{"compound": "rutile TiO₂ with 1 Sr_Ti and 1 V_O per 12-f.u. cell", "system": "lowest in energy of the configurations sampled, zero-stress P1 structure, undistorted rutile axes a ≤ b, monodomain at 0 K with strain held fixed", "method": "LDA", "remark": "the same calculation in r2SCAN+rVV10 missed its lab check; the rutile cell is probably only metastable; the rutile cell is partly reconstructed; the rutile cell can't hold a distortion that may lower it; the cell is polar, so this may be a frozen ferroelectric's response; undoped rutile TiO2 comes out much too soft", "average static permittivity ⟨εs⟩": 62.1, "static εr (E ∥ a)": 54.1, "static κ along the b axis": 63.4, "c-axis static dielectric constant": 68.9}
{"compound": "perovskite CaTiO3 with 2 Na for Ca and 2 Nb for Ti in 8 formula units", "system": "one quasi-random cell, stress-free, space group P1, pseudocubic axes a ≤ b ≤ c, single domain at 0 K and fixed strain", "method": "PBEsol", "remark": "the same calculation in r2SCAN+rVV10 missed its lab check; the perovskite cell's tilts and polarity may come from its cation order; the cell is polar, so this may be a frozen ferroelectric's response; r2SCAN+rVV10 overestimates undoped CaTiO3's permittivity", "average static permittivity ⟨εs⟩": 129, "static εr (E ∥ a)": 176, "static κ along the b axis": 142, "c-axis static dielectric constant": 68.8}
{"compound": "ZrO₂ (orthorhombic, Pca21, polar) with 1.56% of the anions replaced by S", "system": "unstrained Zr₃₂O₆₃S supercell", "method": "HSE06", "mean static dielectric constant at fixed strain": 25.3, "clamped static relative permittivity along a (long axis)": 21.7, "constant-strain static dielectric constant, b-axis component": 27.4, "static dielectric constant along the polar c axis at fixed strain": 26.9}
{"compound": "anatase TiO2 with 2 Y for Ti and 1 O vacancy in 24 formula units", "system": "lowest arrangement found, stress-free, space group Pm, the ideal anatase cell's axes a ≤ b, single domain at 0 K and fixed strain", "method": "LDA", "remark": "the same calculation in r2SCAN+rVV10 missed its lab check; a very soft mode makes the permittivity uncertain along one axis; functionals disagree over twofold along one direction", "average static permittivity ⟨εs⟩": 94.4, "static εr (E ∥ a)": 47.0, "static κ along the b axis": 211, "c-axis static dielectric constant": 24.7}
{"compound": "(La, Li) co-doped SrZrO₃ perovskite (1 La and 1 Li on Sr sites per 8 f.u.)", "system": "most stable configuration found, fully relaxed, Pm symmetry, pseudocubic a ≤ b ≤ c, clamped single-domain values at 0 K", "method": "LDA", "remark": "the same calculation in r2SCAN+rVV10 missed its lab check; the cell is polar, so this may be a frozen ferroelectric's response", "average static permittivity ⟨εs⟩": 31.2, "static εr (E ∥ a)": 35.1, "static κ along the b axis": 30.3, "c-axis static dielectric constant": 28.1}
{"compound": "Hf₀.₅Zr₀.₅O₂ in the polar orthorhombic Pca2_1 structure with Sr replacing 3.12% of the cations and O vacancies on 1.56% (compensating) and 3.12% (uncompensated) of the O sites", "system": "relaxed lattice parameters and positions (zero stress), one Zr₁₆Hf₁₅SrO₆₁ SQS, no configurational averaging", "method": "HSE06", "remark": "not checked against measurements", "mean static dielectric constant at fixed strain": 24.1, "average ion-clamped dielectric constant ε∞": 4.84, "clamped static relative permittivity along a (long axis)": 21.7, "constant-strain static dielectric constant, b-axis component": 25.0, "static dielectric constant along the polar c axis at fixed strain": 25.6}
{"compound": "polar orthorhombic (space group No. 29) HfO₂ co-substituted with Al (3.12% of cation sites) and Y (3.12% of cation sites) plus compensating O-site vacancies (1.56% of O sites)", "system": "relaxed lattice parameters and positions (zero stress), one Hf₃₀AlYO₆₃ SQS, no configurational averaging", "method": "HSE06", "mean static dielectric constant at fixed strain": 21.0, "clamped static relative permittivity along a (long axis)": 18.0, "constant-strain static dielectric constant, b-axis component": 22.6, "static dielectric constant along the polar c axis at fixed strain": 22.6}
{"compound": "tetragonal (P42/nmc) Hf0.25Zr0.75O2 with Si on 3.12% of the cation sites", "system": "stress-free, one quasi-random Zr24Hf7SiO64 cell", "method": "HSE06", "remark": "the same calculation in r2SCAN+rVV10 missed its lab check", "mean static dielectric constant at fixed strain": 51.2, "ε_min^S (static, smallest principal value)": 19.6, "median principal value of the static relative permittivity tensor, constant strain": 66.5, "greatest principal value of the static relative permittivity tensor at zero strain change": 67.7}
{"compound": "Sn-doped polar orthorhombic HfO₂ (Pca2₁) with Sn on 6.25% of cation sites", "system": "(001) thin film under 0% biaxial strain, one quasirandom Hf₃₀Sn₂O₆₄ supercell", "method": "r2SCAN+rVV10", "remark": "not checked against measurements", "mean static dielectric constant at fixed strain": 20.9, "out-of-plane static dielectric constant at fixed strain": 21.8, "average ion-clamped dielectric constant ε∞": 4.73, "clamped static relative permittivity along a (long axis)": 18.4, "constant-strain static dielectric constant, b-axis component": 22.4, "static dielectric constant along the polar c axis at fixed strain": 21.8}
{"compound": "Mg-substituted BaTiO₃ perovskite (1 Mg replacing Ti, 1 O vacancy, 8-f.u. cell)", "system": "most stable arrangement identified, unstressed, Cm (No. 8), pseudo-cubic frame a ≤ b ≤ c, mechanically clamped monodomain at 0 K", "method": "LDA", "remark": "the same calculation in r2SCAN+rVV10 missed its lab check; the cell is polar, so this may be a frozen ferroelectric's response", "average static permittivity ⟨εs⟩": 138, "static εr (E ∥ a)": 180, "static κ along the b axis": 180, "c-axis static dielectric constant": 53.3}
{"compound": "perovskite BaZrO₃ containing 1 Ba vacancy and 2 interstitial H per 8 formula units", "system": "most stable configuration found, relaxed to zero stress, Pmm2, apc ≤ bpc ≤ cpc, single-domain at 0 K, fixed strain", "method": "r2SCAN+rVV10 with PBEsol's Born charges and ε∞", "remark": "this method missed its lab check", "average static permittivity ⟨εs⟩": 36.0, "static εr (E ∥ a)": 39.1, "static κ along the b axis": 33.3, "c-axis static dielectric constant": 35.7}
{"compound": "Na-substituted BaTiO₃ perovskite (2 Na replacing Ba, 1 O vacancy, 8-f.u. cell)", "system": "most stable configuration found, fully relaxed, Pm symmetry, pseudocubic a ≤ b ≤ c, clamped single-domain values at 0 K", "method": "LDA", "remark": "the same calculation in r2SCAN+rVV10 missed its lab check; a very soft mode makes the permittivity uncertain along one axis; the cell is polar, so this may be a frozen ferroelectric's response", "average static permittivity ⟨εs⟩": 164, "static εr (E ∥ a)": 369, "static κ along the b axis": 84.5, "c-axis static dielectric constant": 39.7}
{"compound": "monoclinic (P21/c) Hf0.5Zr0.5O2 with Mg on 3.12% of the cation sites, compensating vacancies on 1.56% of the O sites and uncompensated vacancies on 1.56% of the O sites", "system": "stress-free, one quasi-random Zr16Hf15MgO62 cell", "method": "PBEsol", "remark": "not checked against measurements", "mean static dielectric constant at fixed strain": 19.2, "average ion-clamped dielectric constant ε∞": 5.25, "ε_min^S (static, smallest principal value)": 16.0, "median principal value of the static relative permittivity tensor, constant strain": 20.0, "greatest principal value of the static relative permittivity tensor at zero strain change": 21.7}
{"compound": "rutile TiO2 with 1 Ga for Ti and 1 P for Ti in 16 formula units", "system": "lowest arrangement found, stress-free, space group P1, the ideal rutile cell's axes a ≤ b, single domain at 0 K and fixed strain", "method": "PBEsol", "remark": "the same calculation in r2SCAN+rVV10 missed its lab check; the rutile cell can't hold a distortion that may lower it; the cell is polar, so this may be a frozen ferroelectric's response; undoped rutile TiO2 comes out much too soft", "average static permittivity ⟨εs⟩": 144, "static εr (E ∥ a)": 131, "static κ along the b axis": 134, "c-axis static dielectric constant": 167}
{"compound": "o-HfO₂ (Pca21) with 6.25 cation % La filled layer by layer into adjacent cation planes stacked along [001] and compensating vacancies at 1.56% of the O positions", "system": "unstrained Hf₃₀La₂O₆₃ supercell", "method": "PBEsol", "mean static dielectric constant at fixed strain": 23.3, "clamped static relative permittivity along a (long axis)": 20.9, "constant-strain static dielectric constant, b-axis component": 24.9, "static dielectric constant along the polar c axis at fixed strain": 24.0}
{"compound": "tetragonal P42/nmc Hf₀.₅Zr₀.₅O₂ with Al substituting 6.25% of the cation sites and F substituting 3.12% of the anion sites", "system": "relaxed lattice parameters and positions (zero stress), one Hf₁₅Zr₁₅Al₂O₆₂F₂ SQS, no configurational averaging", "method": "PBEsol", "remark": "the same calculation in r2SCAN+rVV10 missed its lab check", "mean static dielectric constant at fixed strain": 48.2, "ε_min^S (static, smallest principal value)": 19.6, "median principal value of the static relative permittivity tensor, constant strain": 58.3, "greatest principal value of the static relative permittivity tensor at zero strain change": 66.7}